Task: estimate the ωB97M-V/SMD//B3LYP-D4 result for the intermediate in the aqueous cleavage of the Si-Si bond of SiH3-SiH3 (a cluster model of silicon) by HF (2 further explicit waters, etchant at 1 mol/L, associative path; at this point: adduct).
Answer: Wiberg bond index of the Si–Si bond to the leaving group 0.81, intrinsic atomic orbital (IAO) charge on the Si center 0.73 e, leaving Si atom charge (IAO) 0.20 e and Wiberg bond order of the new Si–F bond 0.35

Q: What does r²SCAN with HSE06 band edges give for a Mn_Ti center in Pb2ZrTiO6 (R3m, rhombohedral) (remark: a charge may not be stable; a lower state may be missing; a further charge may be stable; this method missed its lab check)?
A: The q_max (stable charge states) is 3 e.

Task: estimate the HISS result for an N-decorated regular C-C bond near the interface of SiO2 on polar 4H-SiC faces, model 4 (1.1 Å into the 4H-SiC from interface 1, the Si face, (0001), of 4H-SiC against SiO2) (remark: one site in one model; the passivant doesn't stay bonded at the defect; the defect moves or rebonds away from this site; includes a wider rearrangement of the stack; not checked against measurements).
Answer: energy required to remove the N atom to a free neutral atom at fixed defect charge 0 3.73 eV and binding energy relative to an isolated N atom with the Fermi level at midgap of 4H-SiC (positive = bound) 3.73 eV

Q: What does rev-vdW-DF2 give for the reaction Ir(CH2CHCH2)(CO)3* → Ir(CH2CHCH)(CO)3* + H* on Ir(211) precovered with 7.7 CO per nm² (1.82 nm² cell) (remark: this method missed its lab check on clean surfaces' barriers; an adsorbed state may be short-lived; it may split as it lands; only an estimate, as no saddle converged)?
A: The activation energy from the adsorbed reactant is 1.09 eV.

Task: estimate the r²SCAN on r²SCAN+rVV10 geometries result for a C atom (bonded to H and 2 C; one of 3 alike) of intact adsorbed pyridine on clean α-Al2O3(1-102) surface (coverage 0.82 per nm²).
Answer: ground-state QTAIM charge of C -0.03 e, final-state Bader charge of C, including the core-hole charge -1.25 e, increase in the adsorbate's Bader electron population with the core hole (an overestimate of the charge transfer) 0.12 and highest minus lowest initial-state C 1s core-level shift (CLS) among like atoms 0.33 eV

Q: What does PBEsol on rescaled r²SCAN geometries give for an unsupported (0001) film with a thickness of 1.78 nm, made of Re (P6_3/mmc, hexagonal) (8 atomic layers) (remark: this method missed its lab check on elements' work functions)?
A: The WF is 5.02 eV.

Task: estimate the transition-state theory with Eckart tunneling on PW6B95-D3(BJ)//ωB97X-D3(BJ) result for the gas-phase protolysis MoO2Br2 + CH3CH2OH → MoO2(CH3CH2O)Br + HBr (remark: the same calculation in ωB97M-V missed its lab check on rates).
Answer: common logarithm of the high-pressure limiting rate coefficient in cm³ molecule⁻¹ s⁻¹ at 100 °C -19.6, common logarithm of the high-pressure limiting rate coefficient in cm³ molecule⁻¹ s⁻¹ at 200 °C -18.7, common logarithm of the high-pressure limiting rate coefficient in cm³ molecule⁻¹ s⁻¹ at 300 °C -18.0 and common logarithm of the high-pressure limiting rate coefficient in cm³ molecule⁻¹ s⁻¹ at 400 °C -17.5

Task: estimate the PBEsol on HSE06 geometries result for the B_Al–Zr_Al pair in wurtzite AlN (charge -1, spin 1, about Cs symmetry, nucleus: N with 4 Al at 1.87 to 1.91 Å, 3.74 Å from the atom with the most spin, mean of 2 alike) (remark: sensitive to the k-mesh).
Answer: ¹⁴N isotropic hyperfine coupling constant 11.2 MHz, dipolar hyperfine coupling T of ¹⁴N (A∥ = A_iso + 2T) 0.66 MHz, ¹⁴N nuclear quadrupole coupling constant 0.31 MHz and spin-up minus spin-down electron count in the atom's Voronoi cell 0.044 electrons

Q: What does r2SCAN give for an unsupported (111) film with a thickness of 1.85 nm, made of TiAl (P4/mmm, tetragonal) (indices of the four-atom cell, 8 atomic layers, 300 K, current along [11-2]) (remark: not checked against measurements; a lower magnetic state may have been missed; magnetic here, unlike the bulk, perhaps spuriously; functionals differ widely on its moments)?
A: The G_ball/W (ΔEF = -0.2 eV) is 11.0 G₀/nm, the G_ball/W (ΔEF = -0.1 eV) is 11.2 G₀/nm, the G_ball/W (ΔEF = +0.1 eV) is 11.0 G₀/nm and the G_ball/W (ΔEF = +0.2 eV) is 11.3 G₀/nm.

Task: estimate the LAK on r²SCAN geometries result for an O atom (bonded to 3 Zn; 3.60 Å from the defect) at an O vacancy (charge +2; the missing O was bonded to 2 In and 1 Zn; nearest metals Zn at 2.3 Å, In at 2.3 Å, In at 2.8 Å, In at 3.1 Å and In at 3.2 Å) in amorphous In-Ga-Zn oxide (In:Ga:Zn = 2:1:3) (remark: such values missed their lab check; a learned potential made the glass).
Answer: nuclear quadrupole coupling constant C_Q of ¹⁷O 4.48 MHz

Q: What does r²SCAN on r²SCAN+rVV10 geometries give for a C atom (in a molecule with no bond to the surface; bonded to 2 H, N and C) of intact adsorbed BuNH2 on OH/H-terminated Si(100)-(2×1) (one of each per dimer, all OH on the same side of the dimer row) (coverage 0.85 per nm²) (remark: the surface is metastable, as it has a lower form)?
A: The ground-state QTAIM charge of C is 0.47 e, the final-state Bader charge of C, including the core-hole charge is -0.73 e and the increase in the adsorbate's Bader electron population with the core hole (an overestimate of the charge transfer) is 0.09.

Q: What does HSE06 give for interstitial C near the interface of Al2O3 on 4H-SiC(0001) (3.1 Å into the amorphous Al2O3 from interface 1, the Si face, (0001), of 4H-SiC against Al2O3, bonded to 1 Al + 2 O at charge +2, bonded to 4 Al at charge -4) (remark: one site in one model; its depth differs with its charge; this method missed its lab check)?
A: The effective correlation energy U for defect charge q = +1 is -0.11 eV and the effective correlation energy U for defect charge q = 0 is 0.86 eV.

Task: estimate the ωB97M-V/C-PCM//B3LYP-D4 result for the aqueous oxidation of the In-As bond of In(OH)2(H2O)-AsH2 (a cluster model of InAs) by H2O2 (1 further explicit water, etchant at 1 mol/L, multistep oxidation) (remark: this method missed its lab check; the change with temperature is unreliable; probably too high, as this functional overestimates saddles with a long O-O bond; the metal has fewer neighbors than in many solids, so may react far more easily than its film; the metal may hold too few waters; ωB97M-V's barriers on metals are below measured ones).
Answer: common logarithm of the transition-state theory (TST) rate per bond per second in 1 molar etchant at 80 °C -5.7

Task: estimate the r2SCAN result for O bound to the Nb vacancy in Nb4N3 (I4/mmm, tetragonal) (the lowest of the inequivalent Nb sites) (remark: not checked against measurements; the lowest interstitial has a host atom off its site, which may take a high barrier to reach; in the undisturbed crystal it would dissolve less, bind to vacancies more strongly and perhaps move faster).
Answer: log10 of the vacancy-to-host-atom ratio at which half of the oxygen is trapped at 100 °C -19.1, log10 of the vacancy-to-host-atom ratio at which half of the oxygen is trapped at 400 °C -10.5 and log10 of the vacancy-to-host-atom ratio at which half of the oxygen is trapped at 800 °C -6.5

Task: estimate the r²SCAN+rVV10 result for the etch step (*CH2)Si(CH3)3 + HF(g) + NH3(g) → *CH3 + NH3(g) + SiF(CH3)3(g) (HF breaking the last Si-C back bond, with NH3 as the proton's relay) on single-silanol-terminated (101) surface of α-cristobalite SiO2 with a hydroxyl density of 4.9 nm⁻² (1.63 nm² cell) (remark: not checked against measurements).
Answer: coadsorption energy E_coads of both reactant molecules (negative = bound) -1.63 eV, energy of the separated products relative to the separated reactants -1.31 eV, ΔEr for the most favorable site identified (isolated reactants → isolated products) -1.37 eV, energy of the adsorbed products relative to the separated reactants -2.34 eV and total desorption energy of the two gaseous products 1.03 eV

Q: What does r²SCAN+rVV10 give for magnesium cluster (n = 2) on a monolayer MoSe2 support (lowest form found, unreacted with the surface) (remark: this method missed its lab check)?
A: The −E_form per atom of the adsorbed cluster, relative to isolated adatoms (positive = stable) is 0.20 eV, the single-atom removal energy, referenced to an isolated adatom on the surface is 0.39 eV, the energy per atom relative to the bulk metal is 1.19 eV and the E_bind per atom, free-atom reference (positive = stable) is 0.62 eV.